Computed values

Q: What does PBEsol ΔSCF on r2SCAN+rVV10 geometries give for a surface Ni atom (bonded to H and 9 Ni; level with the adsorbate-free surface's top heavy atom; one of 2 alike) beside the adsorbed product of the step NH3 → NH2* + H* (NH3 dissociates at a bond to H) on Ni(111) (clean surface) (coverage 1.20 per nm²) (remark: its calibration, in a metal, may not carry over; the product may have lower forms; about the mean of a spin-split line)?
A: The binding energy of the Ni 2p3/2 photoemission line (zero at the Fermi level, calibrated using one measured line) is 851.88 eV.